DFT results

orthorhombic CuCo2Ge2 in #51 was studied in r2SCAN, where its largest atomic moment equals 0.76 μB, its magnetisation equals 0.16 T, its size of the spin polarisation at Fermi level equals 0.0 % and its lead of parallel spins over the best other order equals 8 meV per magnetic atom.
Within r2SCAN, monoclinic VCr2Se4 in #10 (remark: the magnetic order is undecided) is found to have a largest atomic moment of 3.17 μB, a magnetisation of 0.00 T, a size of the spin polarisation at Fermi level of 0.0 % and a lead of parallel spins over the best other order of -1 meV per magnetic atom.
trigonal MnNiS2 in #164 was studied in r2SCAN, where its largest atomic moment equals 4.16 μB and its magnetisation equals 0.57 T.
orthorhombic UScS3 in #63 was studied in r2SCAN+rVV10, where its largest atomic moment equals 2.42 μB, its magnetisation equals 0.00 T and its lead of parallel spins over the best other order equals -19 meV per magnetic atom.
trigonal Gd5KS6 in #164 was studied in r2SCAN, where its largest atomic moment equals 7.04 μB, its magnetisation equals 0.30 T, its size of the spin polarisation at Fermi level equals 11 % and its lead of parallel spins over the best other order equals -36 meV per magnetic atom.
tetragonal CrRbS in #129 was studied in r2SCAN, where its largest atomic moment equals 3.36 μB, its magnetisation equals 0.00 T, its size of the spin polarisation at Fermi level equals 0.0 % and its lead of parallel spins over the best other order equals -515 meV per magnetic atom.
triclinic Cr2NaF6 in #1 was studied in r2SCAN+U (remark: the magnetic order is undecided), where its largest atomic moment equals 3.08 μB, its magnetisation equals 0.00 T and its lead of parallel spins over the best other order equals -1 meV per magnetic atom.
Within r2SCAN+U, hexagonal V2KCsF6 in #194 is found to have a largest atomic moment of 2.25 μB, a magnetisation of 0.00 T and a lead of parallel spins over the best other order of -66 meV per magnetic atom.